Relaxed structures from a DFT study of Al substituting for Co at the Σ9 (221)[1-10] symmetric tilt grain boundary in fluorite CoSi2

They can include metastable forms and reference structures, such as a clean host or a free molecule. Learned potentials proposed many of the starting structures, and made any amorphous part.

A slab (84 Co and 168 Si atoms), relaxed in r2SCAN with the first 42 atoms held:
252
Lattice="11.276 0 0 0 11.276 0 0 0 37.57" pbc="T T F"
Si 0.838 6.887 16.794
Si 4.597 6.887 16.794
Si 8.356 6.887 16.794
Si 2.748 1.218 16.913
Si 6.507 1.218 16.913
Si 10.266 1.218 16.913
Co 0.875 2.453 17.428
Co 4.633 2.453 17.428
Co 8.392 2.453 17.428
Si 2.754 3.601 17.701
Si 6.513 3.601 17.701
Si 10.271 3.601 17.701
Si 0.875 9.292 17.97
Si 4.634 9.292 17.97
Si 8.392 9.292 17.97
Co 2.731 10.625 18.199
Co 6.49 10.625 18.199
Co 10.249 10.625 18.199
Si 0.838 0.519 18.541
Si 4.596 0.519 18.541
Si 8.355 0.519 18.541
Si 1.045 6.157 19.025
Si 4.804 6.157 19.025
Si 8.562 6.157 19.025
Co 2.91 4.987 19.367
Co 6.669 4.987 19.367
Co 10.427 4.987 19.367
Si 1.008 3.654 19.596
Si 4.766 3.654 19.596
Si 8.525 3.654 19.596
Si 2.888 9.239 19.865
Si 6.646 9.239 19.865
Si 10.405 9.239 19.865
Co 1.008 8.091 20.138
Co 4.767 8.091 20.138
Co 8.525 8.091 20.138
Si 2.893 6.856 20.653
Si 6.652 6.856 20.653
Si 10.41 6.856 20.653
Si 1.044 1.249 20.771
Si 4.803 1.249 20.771
Si 8.562 1.249 20.771
Si 2.747 5.023 6.492
Si 6.506 5.023 6.491
Si 10.264 5.023 6.492
Co 0.867 6.326 6.804
Co 4.626 6.326 6.804
Co 8.385 6.327 6.803
Si 2.746 7.514 7.316
Si 6.506 7.514 7.316
Si 10.264 7.516 7.316
Si 0.867 1.93 7.375
Si 4.625 1.93 7.374
Si 8.384 1.93 7.375
Co 2.746 3.148 7.702
Co 6.504 3.148 7.702
Co 10.263 3.148 7.702
Si 0.866 4.424 8.098
Si 4.625 4.424 8.098
Si 8.383 4.424 8.098
Si 2.745 10.043 8.156
Si 6.504 10.043 8.156
Si 10.263 10.042 8.155
Co 0.865 11.246 8.527
Co 4.624 11.246 8.527
Co 8.383 11.246 8.527
Si 2.745 1.248 8.993
Si 6.504 1.248 8.993
Si 10.262 1.248 8.993
Si 0.868 6.907 9.007
Si 4.627 6.907 9.007
Si 8.386 6.907 9.007
Co 2.747 8.146 9.488
Co 6.506 8.146 9.488
Co 10.265 8.145 9.489
Si 2.745 3.776 9.894
Si 6.504 3.776 9.894
Si 10.262 3.776 9.894
Si 0.866 9.396 9.897
Si 4.625 9.396 9.897
Si 8.384 9.396 9.897
Co 0.865 5.029 10.329
Co 4.624 5.029 10.329
Co 8.382 5.03 10.329
Si 0.863 0.618 10.741
Si 4.622 0.618 10.74
Si 8.381 0.618 10.741
Si 2.743 6.262 10.802
Si 6.502 6.262 10.803
Si 10.261 6.262 10.803
Co 2.741 1.878 11.198
Co 6.5 1.879 11.198
Co 10.259 1.878 11.198
Si 0.861 3.135 11.652
Si 4.62 3.136 11.652
Si 8.378 3.136 11.652
Si 2.74 8.769 11.697
Si 6.499 8.769 11.698
Si 10.258 8.769 11.698
Co 0.862 10.027 12.105
Co 4.62 10.027 12.105
Co 8.379 10.027 12.105
Si 2.741 0 12.517
Si 6.499 0 12.517
Si 10.258 0 12.517
Si 0.86 5.64 12.553
Si 4.619 5.64 12.553
Si 8.377 5.64 12.553
Co 2.738 6.886 13.025
Co 6.497 6.885 13.025
Co 10.256 6.885 13.026
Si 2.738 2.518 13.41
Si 6.497 2.518 13.41
Si 10.255 2.518 13.41
Si 0.857 8.154 13.439
Si 4.616 8.154 13.439
Si 8.375 8.154 13.439
Co 0.857 3.771 13.886
Co 4.615 3.771 13.886
Co 8.374 3.771 13.886
Si 0.859 10.637 14.316
Si 4.618 10.637 14.316
Si 8.376 10.637 14.316
Si 2.734 5.016 14.365
Si 6.493 5.016 14.365
Si 10.251 5.016 14.365
Co 2.738 0.626 14.717
Co 6.497 0.626 14.717
Co 10.255 0.627 14.717
Si 0.858 1.86 15.167
Si 4.617 1.86 15.167
Si 8.375 1.86 15.167
Si 2.727 7.503 15.214
Si 6.485 7.503 15.214
Si 10.244 7.503 15.214
Co 0.851 8.762 15.686
Co 4.61 8.762 15.686
Co 8.369 8.762 15.686
Si 2.732 10.015 16.049
Si 6.491 10.015 16.049
Si 10.25 10.015 16.049
Si 0.854 4.339 16.059
Si 4.613 4.34 16.059
Si 8.372 4.339 16.059
Co 2.722 5.629 16.668
Co 6.481 5.629 16.667
Co 10.239 5.629 16.667
Co 2.921 11.267 20.898
Co 6.68 11.267 20.898
Co 10.439 11.267 20.898
Si 2.91 4.377 21.517
Si 6.668 4.377 21.517
Si 10.427 4.377 21.517
Si 1.032 9.977 21.506
Si 4.79 9.977 21.506
Si 8.549 9.977 21.506
Co 1.033 3.124 21.879
Co 4.792 3.124 21.88
Co 8.55 3.124 21.88
Si 2.918 1.865 22.352
Si 6.677 1.865 22.351
Si 10.435 1.865 22.352
Si 1.027 7.499 22.399
Si 4.786 7.498 22.399
Si 8.545 7.498 22.399
Co 2.908 6.264 22.848
Co 6.666 6.264 22.848
Co 10.425 6.264 22.848
Si 1.03 4.999 23.249
Si 4.788 4.999 23.25
Si 8.547 4.999 23.25
Si 2.914 10.654 23.201
Si 6.673 10.654 23.201
Si 10.431 10.654 23.201
Co 1.036 9.409 23.68
Co 4.795 9.409 23.68
Co 8.553 9.409 23.68
Si 1.038 2.516 24.126
Si 4.797 2.516 24.126
Si 8.555 2.516 24.126
Si 2.915 8.157 24.155
Si 6.673 8.157 24.155
Si 10.432 8.157 24.155
Co 2.917 1.248 24.54
Co 6.676 1.248 24.54
Co 10.435 1.248 24.54
Si 1.038 0.002 25.012
Si 4.797 0.002 25.012
Si 8.556 0.002 25.012
Si 2.918 5.638 25.048
Si 6.676 5.638 25.048
Si 10.435 5.638 25.048
Co 1.039 4.389 25.46
Co 4.798 4.389 25.46
Co 8.556 4.389 25.46
Si 2.919 3.131 25.868
Si 6.678 3.131 25.868
Si 10.437 3.131 25.868
Si 1.04 8.774 25.913
Si 4.798 8.774 25.913
Si 8.557 8.774 25.913
Co 2.92 7.517 26.367
Co 6.679 7.517 26.367
Co 10.438 7.517 26.367
Si 2.922 0.625 26.763
Si 6.68 0.625 26.763
Si 10.439 0.625 26.763
Si 1.041 6.257 26.825
Si 4.8 6.257 26.825
Si 8.559 6.257 26.824
Co 1.044 10.668 27.236
Co 4.803 10.668 27.236
Co 8.561 10.668 27.236
Si 1.044 3.759 27.668
Si 4.803 3.759 27.668
Si 8.561 3.759 27.668
Si 2.924 9.414 27.671
Si 6.683 9.414 27.671
Si 10.441 9.414 27.671
Co 2.925 2.508 28.079
Co 6.684 2.508 28.078
Co 10.442 2.508 28.078
Si 1.046 1.268 28.558
Si 4.805 1.268 28.559
Si 8.563 1.268 28.558
Si 2.923 6.886 28.571
Si 6.681 6.887 28.571
Si 10.44 6.887 28.571
Co 1.044 5.608 29.038
Co 4.802 5.608 29.038
Co 8.561 5.608 29.038
Si 2.924 4.406 29.409
Si 6.683 4.406 29.409
Si 10.441 4.406 29.409
Si 1.044 10.061 29.467
Si 4.803 10.061 29.467
Si 8.562 10.062 29.467
Co 2.924 8.786 29.863
Co 6.683 8.786 29.863
Co 10.441 8.786 29.863
Si 2.925 1.874 30.25
Si 6.684 1.875 30.249
Si 10.442 1.874 30.249
Si 1.045 7.568 30.191
Si 4.804 7.568 30.191
Si 8.563 7.568 30.191
Co 1.045 0.688 30.762
Co 4.804 0.688 30.762
Co 8.562 0.688 30.762
Si 2.925 10.66 31.074
Si 6.684 10.659 31.074
Si 10.442 10.66 31.074
